Simulation summary

Compound; Symmetry; System; Theory; Remark; Result
Pb3Sn2S4Se; R3m; -0.8% biaxial strain in the (0001) plane; PBEsol; -; "energy relative to the unstrained cell 0.818 meV/atom; mean in-plane stress, positive in tension -0.642 GPa"
TiVNi; I4mm; on the lattice of TiNbNi; PBEsol; -; "density of states within about 0.2 eV of the Fermi level 1.016 states/eV per atom; mean Fermi velocity 2.268 10⁵ m/s; Drude plasma energy (mean over directions) 3.299 eV; Drude plasma energy (in the basal plane) 3.265 eV; Drude plasma energy (along c) 3.367 eV; resistivity times mean free path, ρλ (mean over directions) 12.03 10⁻¹⁶ Ω m²"
ordered Hf0.5Zr0.5GeO4; I-4m2; +1.5% biaxial strain in the (100) plane; r2SCAN; without LO-TO splitting; top optical phonon 892 cm⁻¹
Y2Sc2AlN5; R3m; +2% uniaxial strain along [1-100], other dimensions held; HSE06; -; lowest optical phonon at the zone centre (negative if imaginary) 100.5 cm⁻¹